- gas-phase dissociative electron attachment e⁻ + AsH2Ph → AsHPh⁻ + H: r2SCAN-D4//ωB97X-D3(BJ) (remark: not checked against measurements) 0 K thermochemical limit for the reaction 1.42 eV
- substitutional B on the Si site 2.8 Å below the Si/Ti-terminated C54-TiSi₂(131) surface, axis convention a < b < c: rev-vdW-DF2 (remark: this method missed its lab check on pure metals) substitutional impurity formation energy (μ_B set by gaseous BH₃ minus 3/2 H₂, μ_Si by bulk solid Si) 0.39 eV, segregation energy ΔE_seg referenced to a like site 4.6 Å beneath the surface (negative values favour this site) -0.20 eV
- h-BN (space group P63/mmc), interstitial Mo: r2SCAN+rVV10 nearest-neighbour Mo–N distance, charge state +2 2.29 angstrom, nearest-neighbour Mo–N distance, charge state +1 2.28 angstrom, nearest-neighbour Mo–B distance, charge state 0 2.32 angstrom, nearest-neighbour Mo–B distance, charge state -2 2.23 angstrom
- the Al vacancy on Al/Cu-terminated C2/m CuAl(100), ideal cut, lowest-energy termination, cell with β = 125°: r2SCAN + transition-state theory with r2SCAN vibrations (remark: this method missed its lab check on pure metals' adatoms; its lowest form is Al vacancy plus Cu vacancy plus Cu adatom; this ideal face wouldn't be stable in equilibrium) log10 of the surface-defect hopping diffusivity in cm²/s at 300 °C, transverse to [01̄0] -17.3, log10(δD_s / cm³ s⁻¹) at 100 °C across [01̄0], stoichiometric crystal -44.4, log10(δD_s / cm³ s⁻¹) at 300 °C across [01̄0], stoichiometric crystal -31.5, log10(δD_s / cm³ s⁻¹) at 400 °C across [01̄0], stoichiometric crystal -28.0
- the gas-phase dissociative electron attachment e⁻ + GaMe2(CH2tBu) → GaMe(CH2tBu)⁻ + CH3: ωB97M-V//ωB97X-D3(BJ) (remark: not checked against measurements) 0 K thermochemical limit for the reaction 2.13 eV
- parallel bilayer of WSi2N4 sliding from AbBcBbA BcCaCcB to AbBcBbA CaAbAaC stacking, stacking notation starts at the bottom, capitals mark anions: rev-vdW-DF2 (remark: the same calculation in r2SCAN+rVV10 missed its lab check; sensitive to the choice of valence shells) Frenkel–Kontorova width of a shear-type domain wall 7.48 nm
- Si₂N₂O glass, reaction Si-O + HCl → Si-Cl + H-O of one molecule with one Si-O bond, attack at the Si of one SiO3N1 unit, 1.63 Å bond picked for low saddle-point energy, leaving O shared by 2 Si with a bridging angle of 122°: transition-state theory on r2SCAN+rVV10 (remark: not checked against measurements; a learned potential made the glass; the attacked bond doesn't fully break; no tunnelling or back reaction) log10(A/s⁻¹) at 25 °C (ZPE term included in A) 13.9, decadic logarithm of the rate coefficient in s⁻¹ for a molecule in the site neighbouring the bond at 400 °C 6.9, log10 of the number of reactions per bond per second at 400 °C when equilibrated with the gas at 1 bar -0.6, log10(A/s⁻¹) at 400 °C (ZPE term included in A) 13.3, decadic logarithm of the rate coefficient in s⁻¹ for a molecule in the site neighbouring the bond at 900 °C 9.5, log10 of the number of reactions per bond per second at 900 °C when equilibrated with the gas at 1 bar 2.1
- bare (100) face of W, one impact of a neutral 8 eV He atom, normal incidence, impact parameters 0.53 Å to top-layer W and 1.73 Å to W at depth 1.5 Å, slab at 0 K, depth measured from the topmost host atom, positive inward: r2SCAN molecular dynamics (remark: one trajectory, not a mean) lattice kinetic energy of the slab at time 0.7 fs 0.00 eV, lattice kinetic energy of the slab at time 4 fs 0.00 eV, lattice kinetic energy of the slab at time 7.3 fs 0.00 eV, lattice kinetic energy of the slab at time 10.7 fs 0.00 eV, lattice kinetic energy of the slab at time 13.8 fs 0.08 eV, lattice kinetic energy of the slab at time 16.5 fs 0.37 eV
- gaseous BCl(NCO), name: chloro(isocyanato)boron: ωB97M-V//ωB97X-D3(BJ) (remark: not checked against measurements) adiabatic IP 6.79 eV
- O vacancy in low-density a-InGaZnO₄ (density 4.75 g/cm³), model 5 (168 atoms/cell), Fermi level at EC, reservoir ½O₂: HSE06 (relaxed in HSE06) (remark: a learned potential made the glass; not checked against measurements; corrected for the glass's own relaxation) E_f + Em (lowest formation energy, long-range migration barrier), q = +2 4.54 eV
- the 180° domain wall on (11-20) in R3c LiNb0.864Ta0.136O3, the Y wall, one random arrangement of 220 sites: HSE06 on r2SCAN+rVV10 geometries (remark: not checked against measurements) γDW 161 mJ/m², average barrier to domain-wall displacement by one step with the wall constrained to stay planar 37 mJ/m²
- Cu (space group Fm-3m), solute Si on the (111) surface, unreconstructed, with the A step (close-packed, with a square microfacet), on the vicinal (557) surface with terraces 12.4 Å wide, one Si per 7.6 Å of step, with Si in place of a top-layer Cu atom at the step's foot: PBEsol height relative to the unrelaxed step edge -2.02 angstrom, signed horizontal distance from the ideal, unrelaxed step edge (downhill positive) 1.54 angstrom, nearest Si–Cu separation 2.44 angstrom
- bare Mo(110), MoO2Cl2 adsorbed on a full inhibitor layer of acetylacetone (enol) (bound by Hacac → C5H7O2* + ½ H2; 3.3 per nm²), 1.54 nm² cell: r2SCAN+rVV10 (remark: not checked against measurements; the adsorbed precursor is ionized, so this holds only at about one per cell) energy of molecular adsorption, with negative values meaning bound -0.79 eV
- β-Si3N4(0001) with 6.0 NH2 and 6.0 NH per nm², reaction N-H* + SiMe3(NHSiMe3) → N-SiMe2(NHSiMe3)* + CH4 (first ligand exchange), 1.50 nm² cell: r2SCAN+rVV10 (remark: not checked against measurements) adsorption energy E_ads of the reactant (negative = exothermic) -0.63 eV, ΔE from infinitely separated reactants to infinitely separated products -1.29 eV, ΔE_rxn from separated reactants to products still adsorbed on the surface -1.49 eV, energy required to desorb the gaseous product 0.19 eV
- the gas-phase dissociative electron attachment e⁻ + SiH2(OMe)2 → SiH2(OMe)⁻ + OCH3: ωB97M-V//ωB97X-D3(BJ) (remark: not checked against measurements) 0 K thermochemical limit for the reaction 3.64 eV
- N-adsorbed Ge(100) (θ = 3.1 N/nm², clean starting surface: p(2×2), buckled dimers), lateral cell area of 1.28 nm²: RPBE//r2SCAN+rVV10 (remark: a rebuilt layer, which a real surface needn't reach; r2SCAN+rVV10 missed its lab check on level shifts) vacuum level offset between the modified and unmodified surfaces (modified minus unmodified), referenced to the bulk-like region of the slab -0.05 eV
- bare (100) face of TiN, SiH2I2 adsorbed, lateral cell area: 1.16 nm²: transition-state theory on rev-vdW-DF2//r2SCAN+rVV10 (remark: not checked against measurements) kB T² d ln k_des/dT for molecular desorption at 250 °C 2.10 eV, base-10 logarithm of the rate constant for desorption of the intact molecule in s⁻¹ at 150 °C -8.5, base-10 logarithm of the rate constant for desorption of the intact molecule in s⁻¹ at 250 °C -3.7, base-10 logarithm of the rate constant for desorption of the intact molecule in s⁻¹ at 350 °C -0.4, base-10 logarithm of the rate constant for desorption of the intact molecule in s⁻¹ at 450 °C 1.9
- HZO (HfZrO₄) (space group Pc), vacancy on the Zr sublattice, polar orthorhombic phase, Hf and Zr in alternate (001) planes, charge -3, spin 1/2, about C1 symmetry, nucleus: Zr with 7 O at 2.03 to 2.28 Å, 3.2 Å from the atom with the most spin: PBEsol on HSE06 geometries (remark: this charge is never the stable one; the isotropic part is numerically unsure by about 3 MHz; the isotropic part lacks core polarization) ⁹¹Zr isotropic hyperfine coupling constant 2.16 MHz
- free-standing 2H-MoSe₂ monolayer with an adsorbed Y atom: rev-vdW-DF2 (remark: the same atoms are lower as another defect; such values missed their lab check) (0/+) CTL above the VBM 0.83 eV, (0/+) CTL below the CBM 0.66 eV, (+1/0) transition level referenced to vacuum -4.70 eV, (−/0) CTL above the VBM 1.70 eV, (−/0) CTL below the CBM -0.21 eV, (0/-1) transition level referenced to vacuum -3.83 eV
- Ta5N6 (space group P63/mcm), r2SCAN structure: r2SCAN + Boltzmann transport with a constant mean free path (remark: not checked against measurements) Δρ⊥/ρ0 (orbital, averaged over three axes, Bλ = 100 T·nm) 2.3 %, Δρ⊥/ρ0 (orbital, averaged over three axes, Bλ = 1000 T·nm) 39 %, orbital Δρ∥/ρ0 averaged over three axes at Bℓ = 100 T·nm 1.0 %, orbital Δρ∥/ρ0 averaged over three axes at Bℓ = 1000 T·nm 16 %
- gas-phase electron-impact dissociative ionization Au(C₂H₄) + e⁻ → C₂H₄⁺ + Au + 2e⁻: CCSD(T)//ωB97X-D3(BJ) (remark: not checked against measurements) 0 K thermochemical limit for the reaction 10.98 eV
- wurtzite GaN (space group P63mc), interstitial Ni, charge +2, spin 1, about C3v symmetry, nucleus: Ga with 4 N at 1.93 to 2.01 Å, 4.07 Å from the atom with the most spin, mean of 3 alike: r2SCAN on HSE06 geometries (remark: the isotropic part lacks core polarization; in a test radical the isotropic part was over 25% off the all-electron value) ⁶⁹Ga isotropic hyperfine coupling 34.2 MHz, b(⁶⁹Ga) (axial hf term, A∥ = a + 2b) 4.69 MHz
- bare Ru(0001) slab, reaction Hf(NMe2)4 → Hf(NMe2)3* + NMe2* (Hf(NMe2)4 = tetrakis(dimethylamido)hafnium) at a full inhibitor layer of 1,3-dimethylimidazol-2-ylidene (bound by IMe → C5H7N2* + ½ H2; 3.8 per nm²), less one molecule per cell,, A = 1.57 nm², P = 10 Pa: transition-state theory on rev-vdW-DF2//r2SCAN+rVV10 (remark: not checked against measurements; from a constrained structure, not a true saddle; with estimated vibrations) decadic logarithm of the rate coefficient in s⁻¹ for reaction out of the adsorbed state at 250 °C -42.5
- ruthenium aluminide (RuAl) (space group Pm3̄m), vacancy-assisted Li migration, substitutional on the Ru site, paired with V_Ru: PBEsol on r2SCAN geometries (remark: not checked against measurements; an upper bound; activation energies built on it missed their lab check) migration barrier in all three dimensions 2.41 eV, highest saddle-point energy for solute jumps, relative to the most stable solute–vacancy pair 1.18 eV